Computed values

Ta₂CuPdAl₂ (C2/m) was studied in HSE, where its formation energy equals -0.4 eV/atom. Within BEEF-vdW, Ti4AsPS4 (P2/m) is found to have a formation energy of -1.2 eV/atom. ZrSn5N8 (R-3m) was studied in GGA-PBEsol (remark: doubtful: two programs disagree under PBEsol), where its formation energy equals -0.2 eV/atom. Mg3Zn3S2TeSe3 (Cm) was studied in PET-MAD-S 1.6 (machine-learned potential), where its formation energy equals -1.1 eV/atom. Hg₄MgSeTe₄ (R3m) was studied in r2SCAN+D3(BJ)-ATM, where its formation energy equals -0.4 eV/atom. Within GGA-PBEsol, Fe₂Co₃Pd (P4mm) is found to have a formation energy of 0.1 eV/atom. Mg₃Zn₂S₂SeTe₂ (Cm) was studied in r²SCAN, where its formation energy equals -1.1 eV/atom. Within GGA-PBEsol, HgHfI6 (R-3) is found to have a formation energy of -0.8 eV/atom. Al₄HfTiO₁₀ (Amm2) was studied in GGA-PBEsol, where its formation energy equals -3.1 eV/atom. Mg₂Nb₂Se₇ (C2/m) was studied in r²SCAN, where its formation energy equals -0.9 eV/atom. Within SCAN+rVV10, Zr₂ZnAl₃ (R3̄m) is found to have a formation energy of -0.6 eV/atom. LiScPb2O6 (R3) was studied in SevenNet-l3i5 (machine-learned potential), where its formation energy equals -1.7 eV/atom. Within MS2, NbPt4 (I4/m) (remark: doubtful: it includes the strain energy of another functional's geometry) is found to have a formation energy of -0.5 eV/atom. Within HSE, ZnAlBTe₄ (I4̄) is found to have a formation energy of -0.3 eV/atom. Mo₆Ge₂P (P6̄2m) was studied in r²SCAN, where its formation energy equals -0.2 eV/atom. Within GGA-PBEsol, Zr2TaIr (P42/mmc) is found to have a formation energy of -0.4 eV/atom. Mg₂PbSiAs₄ (I4̄) was studied in LAK, where its formation energy equals -0.3 eV/atom. Within RPA@r2SCAN, Hf₄O (Pm3̄m) is found to have a formation energy of -1.1 eV/atom. CsKNaP (P3̄m1) was studied in HSE, where its formation energy equals -0.3 eV/atom. Within r2SCAN+rVV10, BaIr2Co (R3m) is found to have a formation energy of -0.1 eV/atom. TaWMoSi6 (Fmm2) was studied in LDA, where its formation energy equals -0.5 eV/atom. Within PET-OMAD-S (machine-learned potential), Zn₄SSe₂Te (I4̄2m) is found to have a formation energy of -0.6 eV/atom. Within WC, ZrAgInSn (Pmmm) (remark: doubtful: it includes the strain energy of another functional's geometry) is found to have a formation energy of -0.3 eV/atom. Within PET-OMAD-S (machine-learned potential), sodium thioantimonate (P4̄3m) is found to have a formation energy of -0.7 eV/atom.